Computed values

GGA-PBEsol run on TiV3 (Cmcm) (remark: without LO-TO splitting) finished: highest optical phonon frequency at Γ = 268 1/cm
MACE-MPA-0 (machine-learned potential) run on Y2CoAg (P4/mmm) (remark: without LO-TO splitting) finished: highest optical phonon frequency at Γ = 161 1/cm
GGA-PBEsol run on TaWCN (P-6m2) (remark: without LO-TO splitting) finished: highest optical phonon frequency at Γ = 743 1/cm
MACE-MPA-0 (machine-learned potential) run on Fe3In (P63/mmc) (remark: without LO-TO splitting) finished: highest optical phonon frequency at Γ = 183 1/cm